## the gas-phase reaction SbH2I → SbH2 + I
r2SCAN-D4//PBE0-D3(BJ) results
reaction enthalpy for bond cleavage at 298 K: 204.4 kJ/mol

## InGaZnO4 (space group P2/m), Mn on Ga's site, Ga and Zn ordered in rows, charge +2, spin 1, about Cs symmetry, nucleus: Mn with 5 O at 1.67 to 2.09 Å, part of the defect and with the most spin
PBEsol on HSE06 geometries results
net unpaired spin inside the atomic Voronoi polyhedron: 1.709 electrons